r²SCAN-D4/SMD//B3LYP-D4 gives the two-HF pathway for Si–N cleavage of the silicon nitride model cluster Si(NH$_{2}$)$_{2}$(OH)-NHSiH$_{3}$ in water (3 extra explicit H2O, [preassociated etchant] = 1 M, associative mechanism) (remark: this method missed its lab check) a Gibbs energy of the third intermediate relative to the separated reactants (adduct, 25 °C) of -108.9 kJ/mol, a Gibbs energy of the fourth intermediate relative to the separated reactants (adduct, 25 °C) of -74.2 kJ/mol, a Gibbs energy of the fifth transition state relative to the separated reactants (H transfer, 25 °C) of -70.0 kJ/mol, a Gibbs energy of the fifth intermediate relative to the separated reactants (adduct, 25 °C) of -69.0 kJ/mol, a Gibbs energy of the sixth transition state relative to the separated reactants (Si-N breaks, 25 °C) of -58.5 kJ/mol and a Gibbs energy of the product complex relative to the separated reactants (25 °C) of -137.3 kJ/mol.
rev-vdW-DF2//r²SCAN+rVV10 gives the reaction MeSO3H → O3SMe* + H* (by O-H scission, opening one of the surface's Si-O bonds; MeSO3H = methanesulfonic acid) on methylated amorphous SiO$_{2}$ as a model for SiOCH, with 2.8 Si–CH$_{3}$ nm⁻² and 1.4 OH nm⁻² (surface cell area 1.45 nm²) (remark: not checked against measurements; one patch of a glass that a learned potential made; the slab may have a lower form) a reaction energy (from the separated reactants to the adsorbed products) of 0.44 eV.
a collision-limit estimate on PBE0-D3(BJ) gives the gas-phase reaction [Sc(OMe)3]2 → 2 Sc(OMe)3 (remark: not checked against measurements) a log10 of an upper bound on the high-pressure rate constant in s⁻¹ (200 °C) of -6.7, a log10 of an upper bound on the high-pressure rate constant in s⁻¹ (300 °C) of -1.9 and a log10 of an upper bound on the high-pressure rate constant in s⁻¹ (400 °C) of 1.4.
r²SCAN+rVV10 predicts that a free-standing (010) slab of polar orthorhombic (Pca21) ZrO$_{2}$ with 2 cation layers (polar axis [001], no adsorbates) (remark: not checked against measurements; the film left that phase as it relaxed, and what it became depends on the search) has a mean bond length in cation layer 1 (counted from the surface, mean of both faces) of 2.039 Å.
PBEsol predicts that tetragonal (P42/nmc) Hf0.5Zr0.5O2 with Zn on 3.12% of the cation sites and compensating vacancies on 1.56% of the O sites (clamped to the polar phase's (001) plane at 0% biaxial strain, in its own lowest orientation, one quasi-random Zr16Hf15ZnO63 cell) (remark: not checked against measurements) has a shortest edge of the pseudocubic cell of 5.033 Å, a middle edge of the pseudocubic cell of 5.062 Å and a longest edge of the pseudocubic cell of 5.236 Å.
r²SCAN + one-dimensional multiphonon theory with HSE06 coupling gives $\mathrm{Ca_{Si}}$ in 4H-silicon carbide (quasi-cubic Si site, spin moment 2 μB in charge state 0 and 1 μB in charge state -1) (remark: the spin is unsure; from an extrapolated curve; other routes probably dominate; such values missed their lab check badly, and real capture can be far faster) a direct multiphonon capture cross-section at 300 K (hole capture at charge -1) of 2.6e-15 cm².
r²SCAN+rVV10 gives the reaction SiH4(g) + H* → SiH3* + H2(g) (exchange with a surface group; the molecule's Si atom gives one of its own H atoms to the leaving group, and takes the surface's) at a surface Si atom that is rebonded to a step on H-terminated Si(001)-(2×1) with rebonded SB steps (4.73 nm² supercell) (remark: not checked against measurements) an adsorption energy before reaction (negative if bound) of -0.20 eV, a reaction energy (from the separated reactants to the separated products) of -0.16 eV, a reaction energy (from the separated reactants to the adsorbed products, before desorption) of -0.21 eV and a desorption energy of the gaseous product of 0.05 eV.
r²SCAN predicts that the bcc Mo(001) / Si-terminated fluorite CoSi2(001) junction (listed from the bottom up, matched at 13:9 surface cells, strained by up to 0.4%, each crystal's close-packed rows turned from the last one's by 34°) (remark: this method missed its lab check; an idealized interface; it has moments that may be an artifact) has a work of adhesion (between the lower Mo and the upper CoSi2) of 4.39 J/m².
r²SCAN (VASP) gives Y_Al at the (111) CTB in Al (aluminum) in Fm$\bar{3}$m a relaxation volume (far from the fault) of 18.1 Å³.
r²SCAN+rVV10 + transition-state theory with a kT/h prefactor predicts that a-Al$_{2}$O$_{3}$/a-SiO$_{2}$ interface with a nearby oxygen vacancy (1.2 Å into the amorphous Al2O3 from interface 1, total charge 0, reaction: the O vacancy + H2 → 2 H on its cations) (remark: one path at one site in one model; not checked against measurements) has a log10 of the zero-point-corrected forward rate per second (at 125 °C) of 10.7, a log10 of the zero-point-corrected forward rate per second (at 400 °C) of 11.8, a log10 of the zero-point-corrected reverse rate per second (at 125 °C) of -20.2 and a log10 of the zero-point-corrected reverse rate per second (at 400 °C) of -6.4.
r²SCAN predicts that an O vacancy near the interface of Hf0.5Zr0.5O2/SiO2 on Si(001) (2.3 Å into the amorphous SiO2 from interface 3, the second interface of SiO2 with Hf0.5Zr0.5O2, at a site bonded to 2 Si) (remark: one site in one model; a metastable level in HSE06; includes a wider rearrangement of the stack; not converged with the cell's size; the same calculation in HSE06 missed its lab check) has a transition level above valence band of Si (+2/+1) of 0.45 eV.
r²SCAN gives an O atom (bonded to 1 Ga and 2 Zn; 3.29 Å from the defect) at an O vacancy holding one H (charge +1; as H on metal; the missing O was bonded to 1 In and 3 Zn; nearest metals Zn at 1.9 Å, In at 1.9 Å, Zn at 2.0 Å, Zn at 3.1 Å and Zn at 3.2 Å) in low-density amorphous InGaZnO$_{4}$ (4.75 g/cm³) (remark: such values missed their lab check; a learned potential made the glass) a quadrupole coupling C_Q of ¹⁷O of 4.75 MHz and a field-gradient asymmetry η of 0.55.
scalar-relativistic r²SCAN predicts that the isolated neutral Li–K diatomic system (lowest-energy electronic state found) has an energy of the next electron configuration found above the lowest (0.05 Å apart) of 0.09 eV, an energy of the next electron configuration found above the lowest (0.07 Å apart) of 0.19 eV, an energy of the next electron configuration found above the lowest (0.1 Å apart) of 0.46 eV, an energy of the next electron configuration found above the lowest (0.125 Å apart) of 0.07 eV, an energy of the next electron configuration found above the lowest (0.25 Å apart) of 0.96 eV and an energy of the next electron configuration found above the lowest (0.3 Å apart) of 0.55 eV.
LAK with a full core hole on r²SCAN geometries gives an O atom (of a hydroxyl; neighbours Ga at 1.92 Å (which has 5 O), Zn at 2.07 Å (4 O), In at 2.52 Å (5 O); H at 0.992 Å; 0.99 Å from the defect) at interstitial H (charge +1; as a hydroxyl; nearest metals Zn at 2.3 Å, Ga at 2.4 Å, Zn at 2.7 Å, In at 2.8 Å and Ga at 2.9 Å) in amorphous In-Ga-Zn oxide (In:Ga:Zn = 3:1:2) (1 eV broadening, energy scale calibrated to ZnO's measured peak) (remark: such values missed their lab check; a learned potential made the glass) an onset of the O K-edge absorption (where the cross-section reaches 0.25 Mb) of 534.17 eV, a centroid of the O K-edge absorption (over 528 to 548 eV) of 539.43 eV and a peak energy of the O K-edge absorption (the only peak) of 537.5 eV.
r²SCAN+rVV10 gives ZrO$_{2}$:Pb (Pca2₁, 3.12% cation-site substitution, 1.56% of O sites vacant for charge balance) (stress-free, Zr$_{31}$PbO$_{63}$ SQS supercell, one configuration) a mean Born effective charge of Pb of 3.40 e, a mean Born effective charge of Zr of 5.38 e and a mean Born effective charge of O of -2.70 e.
r²SCAN+rVV10//rev-vdW-DF2 gives the reaction CH2NC* → CHNC* + H* on Rh(111) (remark: not checked against measurements; the slab's lower magnetic state isn't used) a reaction energy (each species adsorbed separately) of -0.05 eV.
ωB97M-V without VV10//ωB97X-D3(BJ) gives gaseous Sb(vinyl) (name: vinylantimony) a dipole moment of 0.60 D.
ωB97M-V/SMD//B3LYP-D4 predicts that the first transition state in the aqueous cleavage of the Sn-O bond of Sn(OH)3-OGa(OH)2(H2O) (a cluster model of an oxide of In, Ga, Zn or Sn, such as IGZO or ITO) by HF (3 further explicit waters, etchant at 1 mol/L, a path on which the metal first binds the new group; at this point: Sn-F forms) has a Sn-O Wiberg bond order (bond to the leaving group) of 0.41, an intrinsic atomic orbital charge on the central Sn of 2.00 e, an intrinsic atomic orbital charge on the leaving O of -0.83 e and a Sn-F Wiberg bond order (forming bond) of 0.04.
ωB97M-V//ωB97X-D3(BJ) predicts that the reaction RuO$_{2}$Br$_{2}$(g) → RuOBr$_{2}$(g) + O(g) (remark: not checked against measurements; unsure, as CCSD(T) disagrees; a ground state's spin is unsure) has a bond dissociation energy at 0 K of 3.52 eV.
LAK on r²SCAN geometries gives an In atom (bonded to 4 O; to 5 O without the defect; 3.92 Å from the defect) at an O vacancy (charge +2; the missing O was bonded to 2 In, 1 Ga and 1 Zn; nearest metals Zn at 1.8 Å, Ga at 2.5 Å, In at 2.6 Å, In at 2.7 Å and Zn at 3.5 Å) in amorphous oxide with a metal composition of In:Ga:Zn = 4:2:3 (remark: such values missed their lab check, which had only other elements; a learned potential made the glass; the structure isn't a minimum in HSE06) a quadrupole coupling C_Q of ¹¹⁵In of -356 MHz.
PBE0-D3(BJ)/SMD//B3LYP-D4 predicts that aqueous Sn-O scission with OH⁻ as the etching species (Sn(OH)$_{3}$-OSn(OH)$_{3}$ cluster for SnO$_{2}$) (6 extra explicit H2O, [etchant] = 1 M, hydrolysis pathway) (remark: this method missed its lab check; rough, as its top isn't a saddle; the metal has fewer neighbors than in many solids, so may react far more easily than its film; the metal may hold too few waters; ωB97M-V's barriers on metals are below measured ones; forms with a further bridge, which can be much lower, were left out) has a Gibbs energy barrier at 25 °C (largest rise from the reactants or any minimum reached first) of 28.7 kJ/mol and a log10 of the Eyring rate per bond in s⁻¹ (25 °C, 1 mol/L of etchant) of 7.8.
RPBE//rev-vdW-DF2 gives Pt(CH$_{3}$)(CO)(ads) → Pt(CH$_{3}$)(ads) + CO(ads) on Pt(111) an activation barrier from the adsorbed reactant of 0.39 eV.
r²SCAN predicts that an O atom (bonded to 2 In, 1 Ga and 1 Zn at 1.95 to 2.14 Å) in amorphous oxide with a metal composition of In:Ga:Zn = 2:1:2 (melt-quench model no. 4, without defects) (remark: such values missed their lab check; a learned potential made the glass; the sign means little, as η is near 1) has a quadrupole coupling C_Q of ¹⁷O of 1.30 MHz and a field-gradient asymmetry η of 0.98.
harmonic transition-state theory on r²SCAN+rVV10//rev-vdW-DF2 predicts that the reaction MoCl5* → MoCl4* + Cl* on Si-terminated tetragonal MoSi2(112) (remark: the same calculation in rev-vdW-DF2 missed its lab check on barriers) has a log10 of the forward rate constant in s⁻¹ (200 °C) of 13.0, a log10 of the forward rate constant in s⁻¹ (300 °C) of 13.1, a log10 of the forward rate constant in s⁻¹ (400 °C) of 13.1, a log10 of the backward rate constant in s⁻¹ (300 °C, per site at unit coverages) of 6.4 and a log10 of the reaction probability per collision from the gas (300 °C) of 0.0.